First-principles data

Formula; Space group; System; Functional; Remark; ²⁹Si HFC Axx (principal value of smallest magnitude) [MHz]; ²⁹Si hyperfine parameter A2 (principal values ordered by magnitude) [MHz]; Silicon-29 hyperfine interaction along the principal axis of strongest coupling [MHz]
zinc-blende SiGe; F-43m, No. 216; Hg dopant on a Si site, an ordered alloy, charge 0, spin 1, about C3v symmetry, nucleus: Si with 4 Ge at 2.39 to 2.41 Å, 2.39 Å from the atom with the most spin, mean of 6 alike; hybrid DFT (HSE06); "the ground state is unsure; the isotropic part lacks core polarization"; 0.53; 0.99; -5.37
diamond cubic silicon; Fd-3m, No. 227; defect pair of an Au substitutional and a Mn interstitial, charge +1, spin 3/2, about C3v symmetry, nucleus: Si with 3 Si at 2.35 to 2.37 Å, 1 Au at 2.50 Å and 1 Mn at 2.72 Å, 2.72 Å from the atom with the most spin, mean of 3 alike; hybrid DFT (HSE06); "may be spin-contaminated; sensitive to the k-mesh; the isotropic part lacks core polarization"; 15.7; 19.5; 43.2
4H-silicon carbide; -; Rh dopant on a Si site, 4H polytype, charge 0, spin 1/2, on the hexagonal site of Si, about Cs symmetry, nucleus: Si with 4 C at 1.87 to 1.89 Å, 3.12 Å from the atom with the most spin, mean of 2 alike; hybrid DFT (HSE06); the isotropic part lacks core polarization; -19.0; -19.6; -23.8
α-quartz SiO2; P3221; Zr on Si's site next to interstitial Cu, charge +2, spin 1/2, about C1 symmetry, nucleus: Si with 4 O at 1.59 to 1.66 Å, 2.82 Å from the atom with the most spin; hybrid DFT (HSE06); the isotropic part lacks core polarization; 1.69; 2.67; 3.63